First-principles data

- wurtzite AlN in P63mc, Y on Al's site next to Y on Al's site, charge -1, spin 1/2, about Cs symmetry, nucleus: N with 4 Al at 1.87 to 1.94 Å, 3.64 Å from the atom with the most spin: DD-PBE0 on HSE06 geometries ¹⁴N isotropic hyperfine coupling constant 21.5 MHz, ¹⁴N anisotropic hyperfine constant b (A∥ = a + 2b) 1.02 MHz, Voronoi atomic spin population ρ 0.045 electrons